Calculated properties

| Crystal | Case | Method | Remark | Segregation energy from the same defect in bulk CoSi2 (negative if bound) [eV] |
|---|---|---|---|---|
| diffusion of the interstitial O along the coincidence interface of Si-terminated CoSi2(111) with Ru(0001) | matched at 7:13 surface cells, rotated by 5.2°, Ru strained by 2% and 2% | DFT-r2SCAN | this method missed its lab check; an idealized interface | -0.72 |
| diffusion of the Si vacancy along the Σ9 (221)[1-10] symmetric tilt grain boundary in fluorite CoSi2 | - | DFT-r2SCAN | not checked against measurements | -1.37 |